Simulation summary

r²SCAN predicts that Ru2Pt (space group P-62m) (on the lattice of Ru2Ni) has an average nearest-neighbor distance of 2.572 Å and a ⟨d_NN⟩ (Pt site, 12-fold coordination) of 2.616 Å.
r²SCAN gives Cd1 Hg2 In3 Sb3 Se3 (space group Cm) (fixed CdHg2In3Sb3S3 cell) an average nearest-neighbor distance of 2.652 Å and a ⟨d_NN⟩ (Se site, 4-fold coordination) of 2.695 Å.
r²SCAN gives Ge1 S2 (space group Fdd2) (+4.5% [001]/[010] shear strain) an average nearest-neighbor distance of 2.225 Å, a shortest S nearest-neighbour distance of 2.218 Å and a maximum first-shell bond length around sulfur of 2.234 Å.
r²SCAN gives Ir2 Li1 Zr1 (space group P4/mmm) (fixed ZrIr2Zn cell) an average nearest-neighbor distance of 2.743 Å and a ⟨d_NN⟩ (Li site, 12-fold coordination) of 2.812 Å.
r²SCAN gives Ni2 Ru1 Si3 (space group P4/mmm) (fixed RuNi2Ga3 cell) an average nearest-neighbor distance of 2.519 Å and a ⟨d_NN⟩ (Si site, 14-fold coordination) of 2.704 Å.
HSE06 predicts that In2Ga2AlAs5 (space group I-4m2) (+1.6% biaxial strain in the (001) plane, other dimensions held) has an average nearest-neighbor distance of 2.534 Å, a shortest Ga nearest-neighbour distance of 2.510 Å and a maximum first-shell bond length around gallium of 2.517 Å.
r²SCAN gives Cd2 Cs2 Sn1 Te4 (space group C2/m) (fixed Rb2SnCd2Te4 cell) an average nearest-neighbor distance of 3.063 Å and a ⟨d_NN⟩ (Cs site, 14-fold coordination) of 4.140 Å.
r²SCAN predicts that Zn4OTe3 (space group P-43m) (+3% biaxial strain in the (001) plane, other dimensions held) has an average nearest-neighbor distance of 2.336 Å, a shortest O nearest-neighbour distance of 2.124 Å and a maximum first-shell bond length around oxygen of 2.124 Å.
r²SCAN predicts that ordered Sc0.5Ga0.5N (space group P4/nmm) (fixed ScInN2 cell) has an average nearest-neighbor distance of 2.131 Å and a ⟨d_NN⟩ (Ga site, 6-fold coordination) of 2.240 Å.
r²SCAN predicts that K2 Se4 Ta1 Tl1 (space group I-42m) (-3.6% biaxial strain parallel to (001), zero out-of-plane strain) has an average nearest-neighbor distance of 2.701 Å, a shortest Se nearest-neighbour distance of 2.403 Å and a maximum first-shell bond length around selenium of 2.403 Å.
r²SCAN predicts that In2Se (space group P-3m1) (on the lattice of In2Te) has an average nearest-neighbor distance of 3.033 Å and a ⟨d_NN⟩ (Se site, 6-fold coordination) of 3.033 Å.
HSE06 predicts that ordered Cd0.6Mg0.4Se (space group R3m) (+3.6% [1-100]/[11-20] shear strain) has an average nearest-neighbor distance of 2.611 Å, a shortest Mg nearest-neighbour distance of 2.576 Å and a maximum first-shell bond length around magnesium of 2.617 Å.